{"compound": "TiWGe", "space_group": "P-62m", "system": "+0.5% biaxial strain in the (11-20) plane", "method": "DFT-r2SCAN", "strain normal to the (11-20) plane [%]": -0.576}
{"compound": "BaPt₅", "space_group": "#191", "system": "(112̄0) biaxial strain, ε = +1%", "method": "DFT-PBEsol", "strain normal to the (11-20) plane [%]": -1.001}
{"compound": "NiAs-type AuSn", "system": "(112̄0) biaxial strain, ε = -4.5%", "method": "DFT-PBEsol", "strain normal to the (11-20) plane [%]": 5.886}
{"compound": "PbGe", "space_group": "#186", "system": "(112̄0) biaxial strain, ε = -0.75%", "method": "DFT-r2SCAN", "strain normal to the (11-20) plane [%]": 0.516}
{"compound": "hexagonal Li3P", "space_group": "P63/mmc", "system": "-0.5% biaxial strain in the (11-20) plane", "method": "DFT-PBE", "strain normal to the (11-20) plane [%]": 0.139}
{"compound": "HfMoN₂", "space_group": "#164", "system": "(112̄0) biaxial strain, ε = +1%", "method": "DFT-PBE", "strain normal to the (11-20) plane [%]": -0.673}
{"compound": "Al2PBi", "space_group": "R3m", "system": "-0.75% biaxial strain in the (11-20) plane", "method": "DFT-PBE", "strain normal to the (11-20) plane [%]": 0.497}
{"compound": "WReS₂Se₂", "space_group": "#187", "system": "(112̄0) biaxial strain, ε = +0.8%", "method": "PBE+D3(BJ)", "strain normal to the (11-20) plane [%]": -0.167}
{"compound": "YLuO₃", "space_group": "#156", "system": "(112̄0) biaxial strain, ε = -2%", "method": "DFT-PBE", "strain normal to the (11-20) plane [%]": 1.999}
{"compound": "Hf5ZrN6", "space_group": "P-6m2", "system": "-1.2% biaxial strain in the (11-20) plane", "method": "DFT-PBE", "strain normal to the (11-20) plane [%]": 0.639}
{"compound": "CdZn₂S₂Te", "space_group": "#156", "system": "(112̄0) biaxial strain, ε = -0.5%", "method": "DFT-PBEsol", "strain normal to the (11-20) plane [%]": 0.521}
{"compound": "w-aluminum nitride", "system": "(112̄0) biaxial strain, ε = +1.6%", "method": "DFT-PBEsol", "strain normal to the (11-20) plane [%]": -0.930}
{"compound": "HgZnTe₂", "space_group": "#160", "system": "(112̄0) biaxial strain, ε = +1.2%", "method": "DFT-PBE", "strain normal to the (11-20) plane [%]": -0.931}
{"compound": "corundum-type indium(III) sulfide", "system": "(112̄0) biaxial strain, ε = +3%", "method": "DFT-PBEsol", "strain normal to the (11-20) plane [%]": -2.955}
{"compound": "Mg₂Mn₃AlSe₈", "space_group": "#166", "system": "(112̄0) biaxial strain, ε = -1%", "method": "DFT-PBEsol", "strain normal to the (11-20) plane [%]": 1.010}
{"compound": "CoAg", "space_group": "#187", "system": "(112̄0) biaxial strain, ε = -1%", "method": "DFT-PBEsol", "strain normal to the (11-20) plane [%]": 0.927}
{"compound": "4H-barium manganite", "system": "(112̄0) biaxial strain, ε = -1.5%", "method": "DFT-PBEsol", "remark": "not the ground state", "strain normal to the (11-20) plane [%]": 1.016}
{"compound": "HgZn₃Te₄", "space_group": "#156", "system": "(112̄0) biaxial strain, ε = +3%", "method": "DFT-r2SCAN", "strain normal to the (11-20) plane [%]": -2.116}
{"compound": "CdZn7S6Te2", "space_group": "P3m1", "system": "+1.5% biaxial strain in the (11-20) plane", "method": "DFT-PBEsol", "strain normal to the (11-20) plane [%]": -1.262}
{"compound": "dihafnium sulfide", "space_group": "#194", "system": "(112̄0) biaxial strain, ε = +0.5%", "method": "DFT-PBE", "strain normal to the (11-20) plane [%]": -0.435}
{"compound": "CaPt₅", "space_group": "#191", "system": "(112̄0) biaxial strain, ε = -1%", "method": "DFT-PBEsol", "strain normal to the (11-20) plane [%]": 0.970}
{"compound": "In₂GaAlO₆", "space_group": "#146", "system": "(112̄0) biaxial strain, ε = +0.5%", "method": "DFT-PBEsol", "strain normal to the (11-20) plane [%]": -0.422}
{"compound": "GeSi3C3Sn", "space_group": "P3m1", "system": "+1.2% biaxial strain in the (11-20) plane", "method": "DFT-PBE", "strain normal to the (11-20) plane [%]": -0.635}
{"compound": "Ba₂PtAuAs₂", "space_group": "#187", "system": "(112̄0) biaxial strain, ε = -1.5%", "method": "DFT-PBE", "strain normal to the (11-20) plane [%]": 1.116}